Task: estimate the r2SCAN meta-GGA result for TiO₂-Al₂O₃-GeO₂ glass (molar ratio 68.6:14.3:17.1) (remark: a learned potential made the glass).
Answer: ε(0) 19.0

Task: estimate the r2SCAN meta-GGA result for HfO₂-TiO₂-ZrO₂ glass (37 mol% TiO₂ and 20 mol% ZrO₂, balance HfO₂) (remark: a learned potential made the glass).
Answer: ε(0) 23.8

Task: estimate the r2SCAN meta-GGA result for amorphous Nb48Hf26Y20Zr6 oxide (remark: a learned potential made the glass).
Answer: ε(0) 21.0

Task: estimate the r2SCAN meta-GGA result for amorphous Al50Ge50 oxide (remark: a learned potential made the glass).
Answer: ε(0) 8.03

Q: What does r2SCAN with HSE06's shift give for amorphous Hf62Ge31Si7 oxide (remark: a learned potential made the glass)?
A: The calculated E_Tauc is 5.33 eV and the refractive index at a wavelength of 633 nm is 1.933.

Task: estimate the r2SCAN meta-GGA result for amorphous Si69Zn31 oxide (remark: a learned potential made the glass).
Answer: ε(0) 6.12

Task: estimate the r2SCAN meta-GGA result for SnO₂-Ga₂O₃ glass (molar ratio 80.2:19.8) (remark: a learned potential made the glass).
Answer: ε(0) 13.1

Task: estimate the r2SCAN+rVV10 result for Si₀.₂₇C₀.₂₄N₀.₀₅H₀.₄₄ glass (density 2.142 g/cm³) (remark: a learned potential made the glass).
Answer: tensile modulus 123 GPa, bond length (mean) 1.861 Å, formation energy -0.136 eV/atom and pressure P 2.2 GPa